[rev-vdW-DF2] clean GaN(10-10), ordered monolayer of the phosphonic acid C11H26NO3P (R-PO(OH)2 → RPO3H* + H*, R = 11-aminoundecyl, H* on a surface anion), 4.06 molecules/nm², 2 per cell (remark: this kind of calculation missed its lab check; such tilts were far too large; protons moved, so the layer isn't quite the equation's product): average inclination of the tails to the substrate normal = 43.5 °
[ωB97M-V//r2SCAN+rVV10] otherwise uncovered (110) surface of GaSb, reaction AsH2C(CH3)3(g) + Cl* → AsHC(CH3)3* + HCl(g) (exchange with a surface group; the molecule's H atom bonds to the surface group's Cl atom, and the rest of the molecule stays on the surface) at a surface Ga atom, neighbouring Sb site occupied by H, cell area 1.58 nm² (remark: not checked against measurements): ΔE‡ (from the adsorbed state) = 1.24 eV, relative energy of the transition state (zero = separated reactants) = -0.03 eV, reverse barrier height with respect to the products in their adsorbed state = 0.00 eV, overall reaction barrier, maximum energy rise from any state to a subsequent state, including product desorption = 1.70 eV
[HSE06-D3(BJ) on r2SCAN+rVV10 geometries] van der Waals heterobilayer of MgCl2 on ZrS2, antiparallel, AbC CbA stacked, stacking listed bottom to top, anions in uppercase, layers strained to a common in-plane lattice constant (remark: not checked against measurements): electrostatic potential jump from the vacuum below to the vacuum above = 71.7 mV
[HSE06 (partly with r2SCAN force constants) + T-matrix] alpha-gallium sesquioxide (R-3c, No. 167), Fe interstitial, +2 charge state with 4 unpaired e⁻ (remark: not checked against measurements; the defect's scattering is probably a little low; a charged defect's resonance can depend on the cell's size; leaves out scattering by the defect's spin or reorientation): lowest-lying phonon scattering resonance frequency, phase-shift derived, sharp or broad = 3.1 THz